Computed values

Within MACE-MPA-0 (machine-learned potential), intermetallic Mg₂ScPd₂ [C2/m] (remark: without LO-TO splitting) is found to have a highest Γ-point phonon frequency of 247 cm⁻¹.

B₂NSb [R3m] was studied in r2SCAN (remark: without LO-TO splitting), where its highest Γ-point phonon frequency equals 1124 cm⁻¹.